| compound | space group | experiment | method | remark | theoretical band gap [eV] |
|---|---|---|---|---|---|
| ZnMoTeO6 | #18 | - | HSE06 | - | 4.2 |
| LiSrIrH6 | #216 | - | LDA | - | 3.2 |
| ErOI | #129 | - | optB86b-vdW | 4f levels left out | 3.4 |
| α-disodium tetraborate | - | - | HSE06 | - | 6.5 |
| SbAsO4 | #11 | - | HSE06 | - | 4.7 |
| NaSbSe2 | #15 | NaSbSe2 (Fm-3m): band gap = 1.3 eV (298 K, approximate) | HSE06 | - | 1.2 |
| NbOBr2 (niobium oxydibromide) | #5 | - | HSE06 | - | 1.8 |
| SrAgSb | P63/mmc | - | r²SCAN+rVV10 | - | 0.2 |
| Li2PtH4 | #139 | - | r²SCAN+rVV10 | - | 2.2 |
| CdZnOF2 | #160 | - | rev-vdW-DF2 | - | 0.0 |
| MgInCl3 | Pnma | - | HSE06 | - | 2.7 |
| Hf4ZnSi | #124 | - | LDA | - | 0.0 |